the Y<sub>6</sub>GeTe<sub>3</sub>Se<sub>2</sub>(0 1 0) surface (space group C2/m) (18.6 Å slab) was studied in r²SCAN+SOC, where its average DOS within approximately ±0.2 eV of the Fermi level equals 0.494 states/eV per atom.

The (101) surface of Rh2Co3 (space group I4/mmm) (5.1 Å film) was studied in r2SCAN, where its average DOS within approximately ±0.2 eV of the Fermi level equals 1.121 states/eV per atom, its DOS spin polarization near E<sub>F</sub> equals -48.38 % and its maximum local spin moment equals 2.086 μ_B.